{"formula": "Li16Mn7TiTe8O48", "sg": "R3", "xc": "r2SCAN+U", "largest atom-resolved magnetic moment [Bohr magnetons]": 2.63, "saturation magnetization [T]": 0.32, "energy gain of the FM state over the most stable alternative spin configuration [meV per magnetic atom]": 2}
{"formula": "Mn2Fe", "sg": "I4/mmm", "xc": "r2SCAN", "largest atom-resolved magnetic moment [Bohr magnetons]": 3.52, "saturation magnetization [T]": 0.00, "Fermi-level spin polarization magnitude [%]": 0.00}
{"formula": "CaMn2F6", "sg": "P-31m", "xc": "r2SCAN+rVV10", "remark": "the magnetic order is undecided", "largest atom-resolved magnetic moment [Bohr magnetons]": 4.24, "saturation magnetization [T]": 0.95, "energy gain of the FM state over the most stable alternative spin configuration [meV per magnetic atom]": 0.0}
{"formula": "Bi4Cu4W7O29(SO3)", "sg": "P1", "xc": "r2SCAN", "remark": "the magnetic order is undecided", "largest atom-resolved magnetic moment [Bohr magnetons]": 0.49, "saturation magnetization [T]": 0.04, "Fermi-level spin polarization magnitude [%]": 100, "energy gain of the FM state over the most stable alternative spin configuration [meV per magnetic atom]": -6}